First-principles data

With PET-OMat-S (machine-learned potential), we obtain for a platinum atom occupying a niobium lattice site (11-fold site) in Nb5Si3 (pentaniobium trisilicide) (Fmmm, No. 69) (1-in-20 replacement) a substitution energy of 0.97 eV.
Calculations on a tin atom occupying a titanium lattice site in n = 2 Ruddlesden–Popper Sr3Ti2O7 (1-in-8 replacement) with rev-vdW-DF2 (remark: doubtful: it includes the strain energy of another functional's geometry) yield a substitution energy of 5.94 eV.
With r2SCAN+rVV10, we obtain for a scandium atom occupying a barium lattice site (site 1 of 3) in Ba5Ta4O15 (P-3m1, No. 164) (1-in-5 replacement) (remark: doubtful: it includes the strain energy of another functional's geometry) a substitution energy of 2.40 eV.
Calculations on a fluorine atom occupying a nitrogen lattice site in HfZrN (P3m1, No. 156) (1-in-9 replacement) with SevenNet-0 (machine-learned potential) yield a substitution energy of 0.58 eV.
With MS-B86bl, we obtain for P substituting for Se in Sc2SeS (P63/mmc) (1 in 8) (remark: doubtful: it includes the strain energy of another functional's geometry) a substitution energy of 0.13 eV.
Calculations on a chromium atom occupying a vanadium lattice site (9-fold site) in V3Al (P4/mmm, No. 123) (1-in-24 replacement) with MACE-MPA-0 (machine-learned potential) yield a substitution energy of 0.21 eV.
With OFR2, we obtain for a vanadium atom occupying a titanium lattice site in TiNbSi2As2 (P4mm, No. 99) (1-in-4 replacement) (remark: doubtful: it includes the strain energy of another functional's geometry) a substitution energy of 0.73 eV.
Calculations on a rhodium atom occupying a copper lattice site in stannite Cu2ZnSiTe4 (1-in-10 replacement) with MACE-MPA-0 (machine-learned potential) yield a substitution energy of 0.59 eV.
Calculations on an oxygen atom occupying a nitrogen lattice site (site 3 of 3) in ordered W0.2Mo0.8N (P-6m2, No. 187) (1-in-20 replacement) with HSE06 (remark: doubtful) yield a substitution energy of -0.56 eV.
With vdW-DF-cx, we obtain for a lead atom occupying an indium lattice site (site 2 of 4) in RhIn5 (Pmma, No. 51) (1-in-20 replacement) (remark: doubtful: it includes the strain energy of another functional's geometry) a substitution energy of 0.15 eV.
With r2SCAN+SOC, we obtain for Sc substituting for Ta (site 3 of 3) in Ta5W3 (P4/mmm) (1 in 20) a substitution energy of 1.28 eV.
Calculations on an aluminum atom occupying a silicon lattice site (site 2 of 3) in SiO2 (silicon(IV) oxide) (C2/m, No. 12) (1-in-12 replacement) with r2SCAN+D4 (remark: doubtful: it includes the strain energy of another functional's geometry) yield a substitution energy of 2.84 eV.